Computed values

CuTe2Cl, isolated sheet, +1.2% biaxial strain in its plane / r2SCAN / ionization energy 5.2 eV
HfSSe, isolated sheet / MS2 / ionization energy 6.0 eV
GeSSe, isolated sheet / PBE (remark: doubtful) / ionization energy 6.0 eV
SnSe, sheet, -2% biaxial strain in its plane / WC / ionization energy 4.1 eV
GeSn2S3Se3, sheet / PBE (remark: doubtful) / ionization energy 6.3 eV
hafnium(IV) selenide, isolated sheet, +2% biaxial strain in its plane / HSE06 / ionization energy 6.2 eV
gallium monotelluride, isolated sheet / LDA / ionization energy 5.1 eV
BiSbTe3, isolated sheet, +1% biaxial strain in its plane / HSE06@PBE (remark: doubtful) / ionization energy 5.4 eV
AlGa5Se6, sheet, +0.75% biaxial strain in its plane / r2SCAN (remark: doubtful) / ionization energy 6.0 eV
GeSe, sheet / PW91 / ionization energy 4.6 eV
MoSSe, isolated sheet, +0.8% uniaxial strain in its plane, at right angles to a shortest lattice vector / LDA (remark: doubtful) / ionization energy 6.2 eV
molybdic anhydride, isolated sheet, +1% uniaxial strain in its plane, at right angles to a shortest lattice vector / PW91+SOC / ionization energy 8.7 eV
BiSb3Se6, isolated sheet, +0.75% biaxial strain in its plane / revPBE / ionization energy 5.4 eV
zirconium nitride iodide, isolated sheet / revPBE / ionization energy 5.0 eV
lead monoselenide, isolated sheet / HSE06 / ionization energy 4.7 eV
Al2SeS, isolated sheet / r2SCAN / ionization energy 6.2 eV